Computed values

| Compound | Space group | Case | Theory | Remark | Result | observed |
|---|---|---|---|---|---|---|
| (100) Sc3CoC4 surface | Immm, orthorhombic | 8.4 Å thick layer | DFT (LDA) | - | density of states N(E) averaged over approximately EF ± 0.2 eV 0.602 states/eV per atom | - |
| (100) MgZn4O5 surface | I-4, tetragonal | 7.2 Å thick layer | MACE-MPA-0 (machine-learned potential) | - | surface energy per unit area 1.66 J m⁻² | - |
| Ba4F4I3Cl | I4mm, tetragonal | - | DFT (PBE) | - | V/N 28.3 Å3/atom | - |
| La2O3 (lanthanum(III) oxide) | P-3m1, trigonal | - | DFT (r2SCAN) | - | computed band gap 4.24 eV | band gap = 5.4 eV |
| Al2InGaO6 | R3, rhombohedral | neutral In-on-Al antisite defect (site 1 of 2), supercell size: 40 atoms, reference: pure elements | DFT (PBEsol) | - | formation enthalpy 4.71 eV | - |
| ZrPCl | P3m1, trigonal | sheet, layer count 2 | PBE+D3(BJ) | - | cleavage energy Ecl 0.39 J m⁻² | - |
| In2NP | R3m | neutral H interstitial, 28-atom cell | LAK | - | density of states N(E) averaged over approximately EF ± 0.4 eV 0.071 states/eV per atom | - |
| InGa5S6 | - | sheet | DFT (PBEsol) | doubtful | ionization potential (IP) 6.31 eV | - |
| (11-20) Al2NP surface | P3m1, trigonal | 5.2 Å thick layer | DFT (r2SCAN) | - | E_vac − E_CBM 3.71 eV | - |
| Sn2GeSi | Pmm2, orthorhombic | - | PBE+D3(BJ) | - | density of states N(E) averaged over approximately EF ± 0.4 eV 0.100 states/eV per atom; arithmetic mean of the Voigt and Reuss shear moduli 32.10 GPa; Hill Young's modulus EH 78.83 GPa | - |
| AlGaN2 | R-3m, rhombohedral | neutral Ga vacancy, calculated in a cell of 28 atoms | DFT (PBE) | doubtful: the moment doesn't fit the electron count, so bands are partly filled on this k-mesh | total magnetic moment per cell 0.571 Bohr magnetons; max. atomic spin moment ms 0.034 Bohr magnetons | - |
| SiO2 (silicon dioxide) | R32, rhombohedral | Al substitutional on Si, 1-in-9 replacement | SevenNet-l3i5 (machine-learned potential) | - | substitutional energy 2.06 eV | - |
| AgAu | R-3m, rhombohedral | In substitutional on Ag, 1-in-16 replacement | DFT (PBEsol) | - | density of states N(E) averaged over approximately EF ± 0.4 eV 0.290 states/eV per atom | - |
| WMoTe4 | P21/m | neutral W vacancy, 24-atom cell, from the pure elements | PET-OMAD-S (machine-learned potential) | doubtful: it includes the strain energy of another functional's geometry | formation enthalpy 1.48 eV | - |
| (010) Bi3Sb surface | Cm, monoclinic | 6.8 Å thick layer | DFT (PBE) | - | average distance from each atom to its closest neighbor 2.945 Å; slab thickness between the outermost nuclei 4.617 Å; min. internuclear distance 2.856 Å | - |
| (001) bcc strontium surface | - | 7.0 Å thick layer | r2SCAN+rVV10 | - | density of states N(E) averaged over approximately EF ± 0.2 eV 1.576 states/eV per atom | - |